According to r²SCAN+rVV10, the band of the Si-Si stretch of SiH2 bonded to two Si (mixed with the motion of the slab's own bonds; the lower in wavenumber of 2 such; one mode per cell) at the reacting site before the step SiH2* → Si* + H2(g) (bridging the two atoms of one dimer (Si and Si)) on otherwise clean Si(001)-(2×1) surface (cell area 2.4 nm²) has an average interatomic distance in the bonds that stretch of 2.321 Å and a Cartesian interatomic force constant along the bond of 8.8 eV/Å².